Calculated properties

At the HSE06 level, a Si atom (bonded to 1 O at 1.64 Å and 3 Si at 2.33 to 2.35 Å; 2.9 Å from the defect's centre; 2.4 Å into the Si from the interface) at a regular Si-Si bond with added F (charge -1; 0.4 Å into the Si from the interface) in a stack of SiO2 on (001) silicon (model 3) (remark: one small model of the interface; the passivant doesn't stay bonded at the defect; the named bond stays whole, and another breaks) shows an IAO-derived net atomic charge q(Si) in the ground state of 0.47 e.